Computed values

When Ga3PAs2 [Imm2] ([001] axis strained uniaxially by -1.5%) is calculated with DFT-PBE, the lattice constant a is 4.024 Å, the lattice constant b is 12.07 Å, the lattice constant c is 5.577 Å, the density is 4.783 g/cm³, the mean distance to the nearest neighbour is 2.417 Å and the shortest distance from As to its first shell of neighbours is 2.468 Å.